Relaxed structures from a DFT study of interstitial Ni at the As core of the perfect 60° dislocation in GaAs (F-43m)

They can include metastable forms and reference structures, such as a clean host or a free molecule. Learned potentials proposed many of the starting structures, and made any amorphous part.

The defect in the dipole's cell (As288Ga288Ni, charge +2, net moment 0.2 μB), relaxed in r2SCAN:
577
Lattice="18.9511 -19.7375 -0.8986 22.6495 19.7375 0.508 0 0 16.0337" pbc="T T T"
As 24.819 -0.432 -0.225
As 23.013 -3.705 0.012
Ga 18.336 -2.876 -0.001
Ga 25.322 -2.869 0.016
Ga 23.182 -6.169 0.141
As 16.095 -3.746 0.09
As 11.177 -0.781 0.075
As 20.645 -16.858 0.205
Ga 23.021 -16.02 0.201
As 23.189 -13.554 0.233
As 25.607 -10.269 0.23
Ga 20.929 -9.45 0.22
As 20.874 -6.988 0.162
As 27.958 -6.916 0.207
Ga 16.265 -6.194 0.224
As 30.337 -3.433 0.189
Ga 16.123 -16.04 0.261
As 16.279 -13.586 0.323
Ga 25.55 -12.758 0.25
Ga 18.58 -12.741 0.261
As 18.625 -10.284 0.264
Ga 27.953 -9.433 0.271
Ga 30.301 -5.989 0.272
Ga 14.072 -9.493 0.383
As 14.013 -7.069 0.387
Ga 11.65 -3.145 0.355
As 11.786 -10.294 0.508
Ga 32.878 -2.739 0.491
Ga 9.472 -6.404 0.607
As 7.157 -7.064 0.714
As 9.458 -4.021 0.719
As 40.432 -0.436 0.66
As 33.505 -0.319 0.734
Ga 35.915 0.442 0.689
As 36.462 2.865 0.833
Ga 5.164 -2.862 0.865
As 5.654 -0.432 1.045
Ga 1.201 0.444 1.044
Ga 32.14 3.965 1.003
Ga 34.445 7.037 0.956
Ga 8.027 0.374 1.062
As 8.799 2.756 1.131
As 29.904 3.106 1.143
As 32.132 6.353 1.058
Ga 27.562 7.069 1.238
Ga 29.812 10.266 1.157
Ga 11.339 3.46 1.284
As 11.312 6.008 1.259
Ga 13.652 6.934 1.331
As 13.657 9.452 1.277
As 27.519 9.488 1.252
Ga 16.004 10.276 1.349
Ga 22.974 10.279 1.347
Ga 25.331 13.586 1.333
Ga 25.447 3.74 1.415
As 18.405 6.152 1.411
As 25.312 6.185 1.353
Ga 20.713 6.981 1.404
As 20.67 9.443 1.375
As 23.028 12.737 1.375
As 16.065 12.763 1.353
Ga 18.426 13.558 1.393
As 25.5 16.04 1.413
As 16.246 2.843 1.474
As 23.21 2.86 1.508
Ga 18.559 3.686 1.497
As 18.624 16.022 1.454
Ga 20.998 16.864 1.46
As 14.344 -0.535 1.583
Ga 16.637 0.392 1.674
Ga 23.619 0.422 1.736
As 21.357 -0.439 1.753
As 28.271 -0.358 1.776
As 19.517 -3.713 2.024
Ga 21.796 -2.88 1.987
As 26.604 -3.654 2.064
Ga 14.922 -2.93 2.072
Ga 28.95 -2.77 2.121
Ga 30.269 0.9 2.066
Ga 19.536 -16.021 2.216
Ga 22.039 -12.73 2.237
As 22.094 -10.265 2.227
Ga 24.423 -9.449 2.224
As 17.421 -7.012 2.226
As 24.389 -6.973 2.161
Ga 19.7 -6.17 2.157
Ga 26.717 -6.134 2.186
As 17.202 -16.885 2.254
As 19.711 -13.562 2.259
Ga 15.183 -12.738 2.34
As 29.118 -10.309 2.296
Ga 17.485 -9.462 2.273
As 31.477 -6.882 2.308
Ni 11.386 -0.626 2.34
As 15.204 -10.303 2.371
Ga 12.869 -6.282 2.409
As 12.74 -3.861 2.395
Ga 10.639 -9.53 2.535
Ga 33.856 -6.12 2.452
As 34.017 -3.636 2.503
As 10.611 -7.13 2.595
Ga 36.453 -2.863 2.565
Ga 6.081 -6.207 2.741
As 36.974 -0.432 2.682
Ga 39.355 0.419 2.672
As 6.182 -3.772 2.836
Ga 8.487 -3.084 2.759
Ga 32.573 0.726 2.782
Ga 35.463 3.785 2.856
As 35.541 6.207 2.94
As 9.12 -0.713 2.973
As 2.279 -0.412 3.044
As 33.172 3.082 2.977
Ga 4.656 0.442 3.081
As 5.205 2.87 3.103
Ga 7.647 3.637 3.136
Ga 30.997 7.11 3.085
As 30.964 9.511 3.141
Ga 28.763 3.901 3.164
As 7.758 6.123 3.163
As 28.718 6.308 3.225
Ga 10.135 6.904 3.239
As 12.686 2.785 3.349
As 24.115 9.457 3.344
Ga 12.488 10.327 3.26
Ga 26.397 10.305 3.273
As 26.432 12.743 3.319
As 26.598 2.912 3.425
Ga 15.019 3.684 3.44
As 14.889 6.155 3.361
As 21.883 6.161 3.414
Ga 17.22 6.983 3.402
Ga 24.164 7.007 3.361
As 17.185 9.456 3.362
Ga 19.515 10.27 3.379
As 19.576 12.734 3.395
Ga 21.904 13.566 3.389
Ga 24.436 16.891 3.434
As 19.765 2.861 3.528
Ga 22.044 3.705 3.497
As 22.102 16.025 3.455
Ga 13.259 0.39 3.569
As 17.878 -0.442 3.717
Ga 20.152 0.415 3.712
Ga 27.043 0.497 3.728
As 24.82 -0.432 3.782
As 23.014 -3.705 4.02
Ga 18.336 -2.877 4.005
Ga 25.322 -2.868 4.023
Ga 23.182 -6.169 4.149
As 16.096 -3.753 4.089
As 20.647 -16.858 4.213
Ga 23.024 -16.018 4.209
As 23.189 -13.553 4.241
As 25.607 -10.268 4.239
Ga 20.929 -9.451 4.228
As 20.874 -6.988 4.169
As 27.958 -6.915 4.215
Ga 16.268 -6.2 4.229
As 30.338 -3.433 4.197
Ga 16.123 -16.04 4.269
As 16.278 -13.586 4.331
Ga 25.552 -12.757 4.261
Ga 18.58 -12.741 4.269
As 18.625 -10.284 4.272
Ga 27.953 -9.432 4.281
Ga 30.301 -5.988 4.281
Ga 14.072 -9.494 4.388
As 14.015 -7.071 4.393
As 11.786 -10.295 4.516
Ga 11.663 -3.052 4.45
Ga 32.878 -2.739 4.5
Ga 9.475 -6.361 4.623
As 11.251 -0.652 4.612
As 7.165 -7.047 4.726
As 9.467 -3.969 4.746
As 40.433 -0.436 4.667
As 33.505 -0.319 4.743
Ga 35.915 0.442 4.697
As 36.461 2.865 4.842
Ga 5.192 -2.854 4.866
As 5.799 -0.447 5.041
Ga 8.268 0.338 5.043
Ga 32.14 3.966 5.012
Ga 34.445 7.037 4.964
Ga 1.203 0.443 5.051
As 8.849 2.766 5.138
As 32.132 6.353 5.066
As 29.904 3.107 5.151
Ga 27.565 7.075 5.246
Ga 29.817 10.28 5.167
Ga 11.36 3.502 5.309
As 11.318 6.034 5.27
Ga 13.658 6.944 5.345
As 13.66 9.459 5.287
As 27.525 9.496 5.262
Ga 25.339 13.59 5.34
Ga 25.449 3.743 5.423
As 18.409 6.161 5.421
As 25.315 6.188 5.361
Ga 20.717 6.987 5.414
As 20.673 9.448 5.383
Ga 16.006 10.279 5.359
Ga 22.978 10.283 5.356
As 23.034 12.741 5.383
As 16.067 12.765 5.362
Ga 18.427 13.56 5.402
As 25.521 16.044 5.415
As 16.26 2.851 5.486
As 23.211 2.862 5.517
Ga 18.567 3.697 5.51
As 18.626 16.024 5.463
Ga 21 16.864 5.468
As 14.458 -0.525 5.616
Ga 16.704 0.41 5.691
Ga 23.617 0.422 5.742
As 21.355 -0.437 5.758
As 28.272 -0.358 5.784
As 19.516 -3.712 6.031
Ga 21.796 -2.878 5.993
As 26.604 -3.654 6.072
Ga 14.937 -2.945 6.079
Ga 28.95 -2.77 6.13
Ga 30.269 0.9 6.074
Ga 19.536 -16.021 6.222
Ga 22.039 -12.73 6.245
As 22.094 -10.264 6.235
Ga 24.424 -9.448 6.232
As 17.422 -7.012 6.234
As 24.389 -6.973 6.169
Ga 19.701 -6.17 6.165
Ga 26.717 -6.133 6.195
As 17.202 -16.886 6.26
As 19.711 -13.562 6.266
Ga 15.183 -12.736 6.348
As 29.118 -10.306 6.306
Ga 17.485 -9.461 6.281
As 31.477 -6.881 6.317
As 15.203 -10.302 6.379
Ga 12.881 -6.3 6.422
As 12.766 -3.89 6.424
Ga 10.638 -9.525 6.54
Ga 33.856 -6.119 6.461
As 34.017 -3.636 6.511
As 10.613 -7.125 6.599
Ga 36.453 -2.863 6.572
As 36.974 -0.432 6.69
Ga 39.355 0.418 6.678
Ga 6.074 -6.211 6.755
Ga 8.455 -3.094 6.803
Ga 32.572 0.726 6.79
As 6.157 -3.779 6.856
Ga 35.463 3.786 6.864
As 35.541 6.208 6.948
As 2.309 -0.415 7.032
Ga 4.702 0.432 7.045
As 33.172 3.082 6.986
As 9.041 -0.727 7.126
As 5.215 2.866 7.103
Ga 7.656 3.625 7.14
Ga 30.997 7.112 7.093
As 30.965 9.514 7.149
Ga 28.764 3.902 7.173
As 7.762 6.117 7.167
As 28.718 6.309 7.234
As 12.669 2.728 7.339
Ga 10.135 6.909 7.252
Ga 12.488 10.329 7.27
Ga 26.396 10.304 7.282
As 26.427 12.741 7.33
As 26.599 2.913 7.434
Ga 14.994 3.653 7.448
As 14.882 6.135 7.37
As 21.885 6.162 7.423
Ga 17.211 6.975 7.411
Ga 24.164 7.008 7.369
As 17.183 9.45 7.371
As 24.114 9.457 7.353
Ga 19.513 10.268 7.387
As 19.577 12.733 7.403
Ga 21.906 13.567 7.395
Ga 24.446 16.892 7.433
Ga 13.139 0.266 7.491
As 19.77 2.863 7.538
Ga 22.046 3.707 7.507
As 22.109 16.025 7.459
As 17.901 -0.438 7.741
Ga 20.166 0.417 7.728
Ga 27.043 0.497 7.736
As 24.82 -0.431 7.789
As 23.014 -3.704 8.028
Ga 18.341 -2.876 8.014
Ga 25.322 -2.867 8.031
As 16.102 -3.751 8.106
As 20.649 -16.859 8.216
Ga 23.027 -16.024 8.211
As 23.19 -13.557 8.246
As 25.607 -10.27 8.246
Ga 20.929 -9.45 8.235
As 20.875 -6.988 8.177
As 27.958 -6.914 8.224
Ga 16.272 -6.197 8.239
Ga 23.183 -6.168 8.156
As 30.337 -3.432 8.206
Ga 16.123 -16.041 8.275
As 16.279 -13.588 8.337
Ga 25.552 -12.761 8.265
Ga 18.58 -12.741 8.277
As 18.626 -10.284 8.28
Ga 27.951 -9.43 8.29
Ga 30.301 -5.987 8.29
Ga 14.074 -9.497 8.4
As 14.021 -7.075 8.41
Ga 11.647 -3.033 8.43
As 11.132 -0.662 8.415
As 11.786 -10.292 8.523
Ga 32.878 -2.739 8.508
Ga 9.474 -6.377 8.632
As 7.162 -7.054 8.736
As 40.443 -0.437 8.667
Ga 35.913 0.441 8.704
As 9.471 -3.994 8.758
As 33.504 -0.319 8.751
As 36.461 2.864 8.849
Ga 5.171 -2.856 8.886
Ga 1.218 0.441 9.041
Ga 32.14 3.966 9.02
Ga 34.445 7.039 8.972
As 5.714 -0.438 9.08
Ga 8.126 0.353 9.1
As 32.132 6.354 9.074
As 8.822 2.756 9.157
As 29.904 3.107 9.16
Ga 29.815 10.276 9.176
Ga 11.352 3.471 9.299
As 11.314 6.016 9.274
Ga 13.652 6.935 9.349
Ga 27.564 7.073 9.255
As 13.658 9.453 9.294
As 27.523 9.493 9.27
Ga 25.449 3.743 9.432
As 18.407 6.158 9.428
As 25.315 6.188 9.37
Ga 20.714 6.986 9.422
As 20.671 9.447 9.392
Ga 16.004 10.276 9.366
Ga 22.975 10.282 9.364
As 23.03 12.739 9.392
As 16.066 12.763 9.369
Ga 18.427 13.559 9.409
Ga 25.333 13.589 9.35
As 25.506 16.042 9.429
As 16.254 2.844 9.491
As 23.213 2.862 9.527
Ga 18.559 3.694 9.516
As 18.627 16.023 9.469
Ga 21.002 16.864 9.471
As 14.445 -0.536 9.586
Ga 16.675 0.398 9.696
As 21.365 -0.436 9.772
As 28.269 -0.357 9.794
Ga 23.624 0.423 9.753
As 19.52 -3.713 10.04
Ga 21.799 -2.877 10.003
As 26.602 -3.653 10.081
Ga 14.931 -2.927 10.091
Ga 28.949 -2.769 10.138
Ga 30.268 0.9 10.084
Ga 19.536 -16.022 10.227
Ga 22.039 -12.73 10.25
As 22.093 -10.264 10.242
Ga 24.423 -9.448 10.239
As 17.425 -7.012 10.243
As 24.388 -6.972 10.177
Ga 19.703 -6.17 10.173
Ga 26.716 -6.133 10.204
As 17.202 -16.886 10.267
As 19.711 -13.563 10.273
As 29.117 -10.31 10.313
Ga 17.487 -9.462 10.289
As 31.477 -6.883 10.325
Ga 15.186 -12.744 10.355
As 15.208 -10.311 10.385
Ga 12.873 -6.279 10.423
As 12.753 -3.865 10.41
Ga 33.856 -6.121 10.469
As 34.018 -3.636 10.519
Ga 10.64 -9.529 10.55
As 10.614 -7.129 10.61
Ga 36.455 -2.863 10.579
As 36.976 -0.433 10.695
Ga 39.358 0.418 10.678
Ga 6.073 -6.212 10.763
Ga 8.457 -3.098 10.801
Ga 32.573 0.726 10.798
As 6.158 -3.78 10.864
Ga 35.463 3.784 10.871
As 33.172 3.081 10.993
As 35.542 6.206 10.955
As 9.046 -0.73 11.114
As 2.27 -0.413 11.052
Ga 4.64 0.443 11.075
As 5.201 2.868 11.116
Ga 30.998 7.11 11.101
Ga 7.644 3.632 11.151
Ga 28.764 3.901 11.181
As 7.757 6.12 11.178
As 28.719 6.308 11.242
As 30.966 9.512 11.158
As 12.666 2.715 11.337
Ga 10.134 6.902 11.254
Ga 12.487 10.326 11.277
Ga 26.394 10.303 11.29
As 26.425 12.74 11.338
As 26.599 2.913 11.443
Ga 14.988 3.648 11.449
As 14.878 6.13 11.376
As 21.883 6.162 11.431
Ga 17.208 6.972 11.418
Ga 24.163 7.007 11.378
As 17.18 9.448 11.379
As 24.113 9.456 11.361
Ga 19.51 10.266 11.395
As 19.572 12.731 11.411
Ga 21.901 13.564 11.404
Ga 24.43 16.89 11.445
Ga 13.137 0.249 11.463
As 19.766 2.862 11.544
Ga 22.043 3.707 11.514
As 22.098 16.023 11.469
As 17.902 -0.441 11.739
Ga 20.163 0.417 11.735
Ga 27.042 0.497 11.747
As 24.818 -0.431 11.803
As 23.013 -3.704 12.038
Ga 18.34 -2.876 12.021
Ga 25.321 -2.867 12.041
As 16.103 -3.751 12.109
As 20.642 -16.858 12.227
Ga 23.017 -16.016 12.22
Ga 20.929 -9.451 12.245
As 20.874 -6.988 12.188
As 27.958 -6.916 12.232
Ga 16.272 -6.196 12.246
Ga 23.182 -6.169 12.166
As 30.338 -3.433 12.214
Ga 16.125 -16.042 12.285
As 16.279 -13.588 12.348
As 23.187 -13.551 12.256
Ga 25.549 -12.755 12.273
Ga 18.581 -12.741 12.286
As 18.625 -10.284 12.29
As 25.606 -10.267 12.254
Ga 27.953 -9.434 12.297
Ga 30.301 -5.988 12.297
Ga 14.077 -9.505 12.399
As 14.025 -7.085 12.396
Ga 11.645 -3.031 12.428
As 11.133 -0.656 12.416
As 11.788 -10.299 12.53
Ga 32.88 -2.739 12.516
Ga 9.472 -6.379 12.64
As 7.16 -7.056 12.742
As 40.424 -0.437 12.68
Ga 35.918 0.441 12.712
As 9.47 -3.993 12.762
As 33.508 -0.319 12.758
Ga 5.16 -2.858 12.888
As 36.462 2.865 12.857
Ga 32.14 3.964 13.028
Ga 34.446 7.034 12.98
As 5.694 -0.439 13.083
Ga 8.111 0.34 13.075
Ga 1.187 0.445 13.057
As 32.132 6.352 13.082
As 8.811 2.747 13.161
As 29.904 3.105 13.168
Ga 29.814 10.273 13.183
Ga 11.337 3.468 13.284
As 11.311 6.013 13.28
Ga 27.563 7.071 13.263
As 13.657 9.45 13.302
As 27.522 9.491 13.278
Ga 25.447 3.741 13.44
As 18.405 6.156 13.436
As 25.313 6.186 13.378
Ga 13.65 6.932 13.353
Ga 20.713 6.984 13.429
As 20.669 9.445 13.4
Ga 16.003 10.274 13.374
Ga 22.973 10.28 13.372
As 23.027 12.738 13.4
As 16.065 12.762 13.378
Ga 18.425 13.557 13.418
Ga 25.329 13.586 13.357
As 25.498 16.039 13.435
As 16.252 2.841 13.494
As 23.21 2.86 13.534
Ga 18.557 3.693 13.522
As 18.623 16.021 13.479
Ga 20.996 16.863 13.483
As 14.452 -0.538 13.576
Ga 16.682 0.395 13.69
As 21.353 -0.437 13.785
As 28.272 -0.358 13.802
Ga 23.615 0.421 13.765
Ga 21.795 -2.878 14.013
As 19.516 -3.712 14.05
As 26.603 -3.654 14.089
Ga 14.94 -2.928 14.096
Ga 28.95 -2.77 14.147
Ga 30.271 0.898 14.09
Ga 19.535 -16.022 14.24
Ga 24.423 -9.448 14.249
As 24.389 -6.973 14.186
Ga 19.7 -6.169 14.184
Ga 26.717 -6.134 14.212
As 17.202 -16.886 14.279
As 19.711 -13.563 14.284
Ga 22.039 -12.73 14.262
As 22.093 -10.264 14.252
As 29.118 -10.313 14.322
Ga 17.485 -9.46 14.299
As 17.42 -7.01 14.254
As 31.476 -6.883 14.333
Ga 15.184 -12.737 14.366
As 15.203 -10.302 14.397
Ga 12.885 -6.317 14.413
As 12.778 -3.911 14.376
Ga 33.855 -6.121 14.477
As 34.017 -3.637 14.528
Ga 10.64 -9.538 14.556
As 10.617 -7.141 14.61
Ga 36.453 -2.863 14.59
As 36.974 -0.432 14.707
Ga 39.355 0.418 14.697
Ga 6.067 -6.222 14.768
Ga 8.435 -3.121 14.799
Ga 32.575 0.726 14.806
As 6.139 -3.789 14.868
Ga 35.464 3.785 14.881
As 33.173 3.082 15.002
As 35.542 6.207 14.965
As 8.938 -0.731 15.135
As 2.255 -0.412 15.057
Ga 4.617 0.451 15.068
As 5.194 2.872 15.122
Ga 30.997 7.107 15.109
Ga 7.636 3.637 15.151
Ga 28.763 3.899 15.19
As 7.755 6.123 15.183
As 30.964 9.507 15.165
As 12.661 2.757 15.345
As 28.717 6.306 15.25
Ga 10.134 6.897 15.263
Ga 12.487 10.325 15.285
Ga 26.392 10.299 15.298
As 26.42 12.735 15.346
Ga 13.202 0.343 15.442
As 14.88 6.137 15.384
As 21.881 6.158 15.438
Ga 17.211 6.974 15.426
Ga 24.161 7.004 15.386
As 17.181 9.448 15.388
As 24.111 9.453 15.369
Ga 19.511 10.266 15.404
As 19.573 12.731 15.42
Ga 21.901 13.564 15.414
As 26.598 2.911 15.45
Ga 15.001 3.66 15.457
Ga 22.041 3.703 15.522
As 22.098 16.023 15.479
Ga 24.43 16.889 15.455
As 19.764 2.859 15.551
As 17.874 -0.443 15.755
Ga 20.146 0.414 15.751
Ga 27.043 0.496 15.754
